First-principles data

am-InGaZnO$_4$, Zn atom (with a share of the trapped electrons; neighbours O at 2.00, 2.02 and 2.05 Å; nearest metal Zn at 2.51 Å; 1.75 Å from the defect) at an O vacancy (charge 0; the missing O was bonded to 1 Ga and 3 Zn; nearest metals Zn at 1.7 Å, Zn at 1.8 Å, Ga at 1.8 Å, Zn at 2.6 Å and In at 3.4 Å); LAK ΔSCF on r2SCAN geometries (remark: not checked against measurements; a learned potential made the glass); core-level Zn 2p binding-energy shift (relative to its element's mean in the defect-free film): 0.17 eV
amorphous gallium zinc oxide with an atomic Ga:Zn ratio of 1:5, Zn atom (neighbours O at 1.96, 2.03 and 2.03 Å; H at 1.65 Å; nearest metal Zn at 2.77 Å; 1.65 Å from the defect) at interstitial H (charge -1; as H on metal; nearest metals Zn at 1.6 Å, Zn at 1.8 Å, Zn at 2.6 Å, Ga at 2.9 Å and Zn at 3.2 Å); r2SCAN ΔSCF (remark: not checked against measurements; a learned potential made the glass; usually not the lowest form at this charge; without the cell's charged background, about 0.2 eV higher per unit of positive charge); core-level Zn 2p binding-energy shift (relative to its element's mean in the defect-free film): 0.22 eV
amorphous indium zinc oxide with an atomic In:Zn ratio of 1:3, Zn atom (neighbours O at 1.99, 1.99 and 1.99 Å; H at 1.62 Å; nearest metal Zn at 2.91 Å; 1.62 Å from the defect) at interstitial H (charge -1; as H on metal; nearest metals Zn at 1.6 Å, Zn at 1.8 Å, In at 2.2 Å, Zn at 2.6 Å and Zn at 3.4 Å); HSE06 ΔSCF on r2SCAN geometries (remark: not checked against measurements; a learned potential made the glass; usually not the lowest form at this charge; includes a lasting rearrangement of the glass; without the cell's charged background, about 0.2 eV higher per unit of positive charge); core-level Zn 2p binding-energy shift (relative to its element's mean in the defect-free film): 0.28 eV
ZnO, (S$_{O}$ + N$_{O}$) complex, charge -1, atom: Zn with 1 N at 1.90 Å, 2 O at 2.00 to 2.01 Å and 1 S at 2.27 Å, 1.9 Å from the defect; PBEsol ΔSCF on r2SCAN geometries (remark: such values missed their lab check, which had only other elements); core-level Zn 2p binding-energy shift (relative to the perfect crystal): -0.75 eV
amorphous In-Ga-Zn-O (In:Ga:Zn = 2:2:1), Zn atom (neighbours O at 1.91, 1.93, 1.98 and 2.08 Å; nearest metal Zn at 2.87 Å), sample 1, generated by quenching, no defect introduced; LAK ΔSCF on r2SCAN geometries (remark: not checked against measurements; a learned potential made the glass); core-level Zn 2p binding-energy shift (relative to its element's mean in the defect-free film): 0.18 eV
amorphous gallium zinc oxide with an atomic Ga:Zn ratio of 2:1, Zn atom (with a share of the trapped electrons; neighbours O at 1.83 and 2.14 Å; nearest metal Ga at 2.35 Å; 1.29 Å from the defect) at an O vacancy (charge 0; the missing O was bonded to 1 Ga and 2 Zn; nearest metals Zn at 1.3 Å, Ga at 1.8 Å, Zn at 2.8 Å, Ga at 3.0 Å and Zn at 3.1 Å); LAK ΔSCF on r2SCAN geometries (remark: not checked against measurements; a learned potential made the glass; includes a lasting rearrangement of the glass); core-level Zn 2p binding-energy shift (relative to its element's mean in the defect-free film): -0.04 eV
amorphous In-Ga-Zn-O (In:Ga:Zn = 3:1:2), Zn atom (neighbours O at 1.95, 1.98, 1.99 and 2.48 Å; H at 1.77 Å; nearest metal Zn at 2.89 Å; 1.77 Å from the defect) at interstitial H (charge -1; as H on metal; nearest metals Zn at 1.8 Å, In at 1.9 Å, Zn at 2.5 Å, In at 2.7 Å and Ga at 3.3 Å); r2SCAN ΔSCF (remark: not checked against measurements; a learned potential made the glass; usually not the lowest form at this charge; includes a lasting rearrangement of the glass; without the cell's charged background, about 0.2 eV higher per unit of positive charge); core-level Zn 2p binding-energy shift (relative to its element's mean in the defect-free film): 0.06 eV
amorphous In-Ga-Zn-O (In:Ga:Zn = 1:1:4), Zn atom (with a share of the trapped electrons; neighbours O at 2.00, 2.01 and 2.03 Å; nearest metal Zn at 2.58 Å; 3.85 Å from the defect) at interstitial H (charge -1; as a hydroxyl; nearest metals Zn at 2.5 Å, In at 2.5 Å, Zn at 2.6 Å, Zn at 2.6 Å and In at 2.7 Å); LAK ΔSCF on r2SCAN geometries (remark: not checked against measurements; a learned potential made the glass; it may ionize in a larger cell; metals trap two of the electrons, and in HSE06 such forms are almost never as stable as charge +1; includes a lasting rearrangement of the glass; without the cell's charged background, about 0.2 eV higher per unit of positive charge); core-level Zn 2p binding-energy shift (relative to its element's mean in the defect-free film): -0.22 eV
amorphous In-Ga-Zn-O (In:Ga:Zn = 5:1:6), metal atom (of those within 4 Å) whose 1s level changes most at an O vacancy (charge +2); HSE06 ΔSCF on r2SCAN geometries (remark: not checked against measurements; a learned potential made the glass; without the cell's charged background, about 0.2 eV higher per unit of positive charge; some sites include a lasting rearrangement of the glass); core-level Zn 2p binding-energy shift (relative to its element's mean in the defect-free film, mean over 8 sites where that is Zn): 0.43 eV; core-level Zn 2p binding-energy shift (relative to its element's mean in the defect-free film, lowest of 8 sites where that is Zn): -0.32 eV; core-level Zn 2p binding-energy shift (relative to its element's mean in the defect-free film, highest of 8 sites where that is Zn): 0.96 eV
amorphous In-Ga-Zn-O (In:Ga:Zn = 2:1:1), Zn atom (neighbours O at 1.87, 1.93, 2.07 and 2.10 Å; nearest metal In at 3.02 Å), sample 5, generated by quenching, no defect introduced; r2SCAN ΔSCF (remark: not checked against measurements; a learned potential made the glass); core-level Zn 2p binding-energy shift (relative to its element's mean in the defect-free film): 0.05 eV
amorphous In-Ga-Zn-O (In:Ga:Zn = 1:3:6), Zn atom (neighbours O at 1.85, 1.88 and 1.91 Å; nearest metal Zn at 3.04 Å; 2.62 Å from the defect) at an O vacancy (charge +2; the missing O was bonded to 1 Ga and 3 Zn; nearest metals Ga at 2.1 Å, Zn at 2.4 Å, Zn at 2.4 Å, Zn at 2.6 Å and Zn at 2.9 Å); r2SCAN ΔSCF (remark: not checked against measurements; a learned potential made the glass; includes a lasting rearrangement of the glass; without the cell's charged background, about 0.2 eV higher per unit of positive charge); core-level Zn 2p binding-energy shift (relative to its element's mean in the defect-free film): 0.45 eV
amorphous In-Ga-Zn-O (In:Ga:Zn = 1:1:2), Zn atom (neighbours O at 1.98, 1.99 and 2.01 Å; H at 1.67 Å; nearest metal Zn at 2.73 Å; 1.67 Å from the defect) at an O vacancy holding one H (charge +1; as H on metal; the missing O was bonded to 1 In, 1 Ga and 2 Zn; nearest metals Zn at 1.9 Å, Zn at 1.9 Å, In at 2.3 Å, Ga at 2.9 Å and Ga at 3.6 Å); HSE06 ΔSCF on r2SCAN geometries (remark: not checked against measurements; a learned potential made the glass; without the cell's charged background, about 0.2 eV higher per unit of positive charge); core-level Zn 2p binding-energy shift (relative to its element's mean in the defect-free film): 0.43 eV